Simulation summary

Within r2SCAN, an In atom (bonded to 5 O; 3.33 Å from the defect) at an O vacancy holding two H (charge +2; as one H on metal and a hydroxyl; the missing O was bonded to 3 In; nearest metals In at 1.9 Å, In at 2.2 Å, In at 2.7 Å, In at 3.1 Å and In at 3.3 Å) in amorphous In-Zn oxide (In:Zn = 5:1) (remark: not checked against measurements; a learned potential made the glass; without the cell's charged background, about 0.2 eV higher per unit of positive charge; with the core hole its sign may differ) is found to have an initial-state contribution to the In 1s binding energy shift from the average over In atoms in the defect-free film of -0.20 eV and an In 1s BE shift (initial state only, same atom, defective minus pristine) of 0.02 eV.